r²SCAN+rVV10 gives Hf(OMe)4 adsorbed on amorphous SiO2 with 4.1 F per nm² (coverage 0.69 per nm², intact) (remark: not checked against measurements; one small patch, and a learned potential made the glass; counts from the monomer, though the vapour can be largely dimers; the surface is metastable, as it has a lower form; at best metastable, as a reacted form is lower in r2SCAN+rVV10) an adsorption energy, negative when adsorption is favourable of -1.31 eV.

RPBE-D3//r²SCAN+rVV10 predicts that W(NtBu)2(NMe2)2 adsorbed on Si(100)-(2×1), with one H on each dimer atom (coverage 0.42 per nm², intact) (remark: not checked against measurements) has an adsorption energy, negative when adsorption is favourable of -0.64 eV.